First-principles data

Crystal  Symmetry  Method  Result
rhombohedral In3AsS6  #148  r2SCAN+rVV10  net magnetic moment 0.0 μB/atom
tetragonal Sr7Tc8O24  #115  r2SCAN  formation energy -2.3 eV/atom
monoclinic Mn2InF5  #4  r2SCAN+U  formation energy -2.6 eV/atom
rhombohedral Zr2CI2 (0001)  #166  r2SCAN+rVV10  work function 3.8 eV
Heusler Co2TiSi (331)  -  r2SCAN  surface energy 2.7 J/m2
PbBi2MgO8  P-421m  HSE06  calculated least direct gap 0.68 eV
orthorhombic Tl2PdTe2  #55  r2SCAN+rVV10  shear modulus 11 GPa; Young's modulus 29 GPa
monoclinic Ca3YTiNb3O12  #7  r2SCAN  lowest optical vibration at Γ 92 cm⁻¹; highest vibration at Γ, without the longitudinal shift 575 cm⁻¹
tetragonal SiB10P10  #109  r2SCAN  shear modulus 164 GPa; Young's modulus 370 GPa
tetragonal NaCa3Mn8Si8  #123  PBEsol  calculated band gap 0.0 eV
Mg3NiSb  Pbam  r2SCAN+rVV10  net magnetic moment 0.0 μB/atom
Na2CrCl4  P21/c  r2SCAN+U  net magnetic moment 0.0 μB/atom
trigonal BaTi2Se5  #164  r2SCAN+rVV10  calculated band gap 0.0 eV
MnCoNi3Be2Si  P4/nmm  r2SCAN  largest atomic moment 3.70 μB; magnetisation 0.00 T; size of the spin polarisation at Fermi level 0.00 %; lead of parallel spins over the best other order -80 meV per magnetic atom
orthorhombic LiHgAs  #62  r2SCAN+rVV10  volume 21 Å³/atom
V3SiO6  I41/amd  r2SCAN+U  density 4.38 g/cm³; energy above competing phases 110 meV/atom